Calculated properties

Within GGA-PBEsol, the band of the symmetric C-H stretch of CH3 bonded to Si (3 modes per cell) at the reacting site before the step O-SiMe3* + BCl3 → O-BCl2* + SiMe3Cl (earlier: SiMe3(NMe2) binds at O-H and loses NMe2 as HNMe2) on α-cristobalite SiO2(101) with 4.9 single silanols per nm² (1.6 nm² cell) (remark: not checked against measurements) is found to have an infrared intensity (per cell, field normal to the surface) of 1.6 km/mol.